Simulation summary

Ru (No. 194), freestanding nanowire (growth direction [10-10], diameter 0.86 nm), periodic cell containing 20 atoms
functional: DFT-r2SCAN
remark: magnetic here, unlike the bulk, perhaps spuriously
average bond length change upon relaxation from the ideal cut: -2.2 %
maximum transverse internuclear separation d_max in the wire: 7.2 angstrom

Al3Sc (No. 221), freestanding nanowire (growth direction [100], diameter 0.46 nm), 4 atoms per unit cell, composition Al3Sc
functional: DFT-r2SCAN
remark: magnetic here, unlike the bulk, perhaps spuriously
average bond length change upon relaxation from the ideal cut: -4.5 %
maximum transverse internuclear separation d_max in the wire: 2.7 angstrom